Task: estimate the r2SCAN+rVV10 result for tricarbonyl(trimethylenemethane)ruthenium adsorbed on a-InGaZnO4 (6.9 OH/nm²) (surface cell area 1.16 nm²) (remark: one patch of a glass that a learned potential made; the slab has a lower form).
Answer: difference in cell dipole moment, after minus before adsorption (positive if its positive end points outward) -0.08 e Å, ZPE correction to the adsorption energy 0.02 eV and harmonic-limit adsorption entropy at 250 °C, 1 bar -176 J/(mol K)